First-principles data

| Crystal | Symmetry | System | Functional | Result | lab value |
|---|---|---|---|---|---|
| BaPbF6 | R-3 | - | HSE06 | calculated smallest valence-to-conduction band separation at the same k-point 5.51 eV | - |
| Be1 N2 Si1 | Pmc21 | - | PBE | calculated smallest valence-to-conduction band separation at the same k-point 5.45 eV | - |
| NaBeAs | P63/mmc | - | HSEsol | calculated smallest valence-to-conduction band separation at the same k-point 2.12 eV; ρ 3.22 g/cm3; decomposition energy ΔEd (compound minus competing phases) -109 meV atom⁻¹ | density = 3.16 g/cm³ (Ni2In type, directly measured density) |
| O3 Pt1 Sr1 | R-3 | - | HSE06 | calculated smallest valence-to-conduction band separation at the same k-point 3.07 eV | - |
| As1 F3 Fe2 | I-4m2 | - | r²SCAN+U | calculated smallest valence-to-conduction band separation at the same k-point 1.35 eV | - |
| Cu1 Li1 N4 P2 | I-4 | - | HSE06 | calculated smallest valence-to-conduction band separation at the same k-point 4.07 eV | - |
| monoclinic CuF2 | P21/c | - | r²SCAN+D4 | calculated smallest valence-to-conduction band separation at the same k-point 1.54 eV | - |
| Rb2SiAs2 | Ibam | - | HSE06 | calculated smallest valence-to-conduction band separation at the same k-point 2.06 eV | - |
| chalcopyrite AgGaTe2 | - | - | HSE06 | calculated smallest valence-to-conduction band separation at the same k-point 1.18 eV | band gap = 1.32 eV (chalcopyrite, 300 K) |
| Cu1 O1 Tl1 | I4/mmm | spin-paired calculation | HSE06 | calculated smallest valence-to-conduction band separation at the same k-point 1.34 eV; ρ 8.02 g/cm3 | - |
| B1 Bi1 O3 | P32 | - | r²SCAN+rVV10 | calculated smallest valence-to-conduction band separation at the same k-point 3.78 eV | - |
| Br2 Cu1 Na1 | R-3m | - | PBE | calculated smallest valence-to-conduction band separation at the same k-point 2.68 eV | - |